{"formula": "Na2LiAg3Cl6", "sg": "C2/m", "xc": "r²SCAN", "formation energy from the elements [eV per atom]": -1.3}
{"formula": "tetragonal As₂LaNiPd", "sg": "#129", "xc": "r²SCAN", "D(EF) [per eV per atom]": 0.36}